[HSE06] orthorhombic Hf2ZrTaSi2 (110) (Fmm2, no. 42), 6.7 Å slab (remark: doubtful: it includes the strain energy of another functional's geometry): surface energy = 2.54 J/m2
[r²SCAN] Fe2PtNi (I4/mmm), (100) surface, 5.5 Å film: density of states within about 0.2 eV of the Fermi level = 0.903 states/eV per atom, spin polarisation near the Fermi level = -66.60 %, largest spin moment on one atom = 3.361 μB
[MS-PBEl] orthorhombic BaCu2Al3 (Cmcm, no. 63): density of states within about 0.4 eV of the Fermi level = 0.273 states/eV per atom
[PBEsol] tetragonal V4Ru3Co (P4/mmm, no. 123): volume = 12.7 Å³/atom
[PBEsol] tetragonal BaPt4In6 (100) (I-42m, no. 121), 10.6 Å slab: work function = 4.27 eV
[PBEsol] Cu4SnSiTe6 (Cm): volume = 26.9 Å³/atom
[r2SCAN+rVV10] Cu3Au-type PtNi3: density of states within about 0.4 eV of the Fermi level = 1.132 states/eV per atom, spin polarisation near the Fermi level = -71.63 %, largest spin moment on one atom = 0.874 μB
[r²SCAN] TiNiSi (P-62m), Ga substituting for Si (next to 3 Ni and 6 Ti), 1 in 9: lattice constant a = 6.074 Å, lattice constant c = 3.673 Å, mean distance from the doped site to its 9 nearest neighbours = 2.533 Å, change in volume per atom = 0.733 %